{"compound": "orthorhombic CuCoGaO₄", "space_group": "Imma", "system": "at 600 K", "method": "r²SCAN+U", "cubic-to-harmonic force ratio in percent at classical thermal displacements": 23, "Γ_4ph as a percentage of Γ_total for heat-carrying phonons": 7, "100 × κ_C/(κ_P + κ_C)": 4}
{"compound": "tetragonal BaInAlTe₄", "space_group": "P4/nbm", "system": "at 300 K", "method": "r²SCAN+rVV10", "cubic-to-harmonic force ratio in percent at classical thermal displacements": 20, "Γ_4ph as a percentage of Γ_total for heat-carrying phonons": 8, "100 × κ_C/(κ_P + κ_C)": 4}
{"compound": "α-zinc pyrovanadate", "system": "at 300 K", "method": "DFT-r2SCAN", "cubic-to-harmonic force ratio in percent at classical thermal displacements": 16, "Γ_4ph as a percentage of Γ_total for heat-carrying phonons": 28, "100 × κ_C/(κ_P + κ_C)": 24}
{"compound": "tetragonal TiCr₅Ga₂", "space_group": "P4̄m2", "system": "at 300 K", "method": "DFT-r2SCAN", "cubic-to-harmonic force ratio in percent at classical thermal displacements": 14, "Γ_4ph as a percentage of Γ_total for heat-carrying phonons": 14, "100 × κ_C/(κ_P + κ_C)": 1}